Q: What does r2SCAN+rVV10 give for the reaction Cl* + H* → HCl(g) (recombinative desorption) at two top atoms that face each other across a trough (Ga-Cl and P-H) on otherwise clean GaP(110) surface (1.25 nm² surface cell) (remark: the saddle may be that of another motion; so low a frequency is only rough)?
A: The lower bound on the magnitude of the TS imaginary frequency is 174 1/cm.

Task: estimate the r2SCAN+rVV10 result for the reaction O-Ga(NMe2)2* + H2O → O-Ga(NMe2)(OH)* + HNMe2 (co-reactant's ligand exchange; following O-H* + Ga(NMe2)3 → O-Ga(NMe2)2* + HNMe2; the grafted Ga is bonded to one O and one OH of the surface) on α-cristobalite SiO2(101) surface with 4.9 single silanol groups/nm² (1.63 nm² surface cell).
Answer: lower bound on the magnitude of the TS imaginary frequency 433 1/cm

Task: estimate the r2SCAN+rVV10 result for the reaction O-H* + SiMe3(NHSiMe3) → O-SiMe3* + SiMe3(NH2) (first ligand exchange) on amorphous InGaZnO4 with a surface OH density of 6.9 nm⁻² (1.16 nm² surface cell) (remark: one patch of a glass that a learned potential made; so low a frequency is only rough).
Answer: lower bound on the magnitude of the TS imaginary frequency 83 1/cm